First-principles data

Compound  Symmetry  Case  Method  Formation energy [eV/atom]
Ni2WO6  P-1  -  r²SCAN+U  -1.5
Cu$_7$LaO$_{12}$  #204  -  HSE06  -0.7
PdTl$_2$Te$_2$  #55  -  r²SCAN+rVV10  -0.4
Sr$_5$P$_2$O$_2$  #123  -  r²SCAN  -1.9
HfFeCu2  P1  -  r²SCAN  -0.2
SnZn$_2$Zr$_2$  #12  -  r²SCAN  -0.4
Ba$_3$CS  #12  -  r²SCAN  -1.0
B2O2S  C2  -  r²SCAN+rVV10  -1.8
NbY$_2$S$_5$  #15  -  r²SCAN+rVV10  -1.9
MgSnO$_3$ (magnesium metastannate)  #12  nonmagnetic calculation  r²SCAN  -2.2
In$_9$B  #2  -  r²SCAN  0.0
ordered Cs$_{0.75}$Li$_{0.25}$Ge  #62  -  r²SCAN  -0.3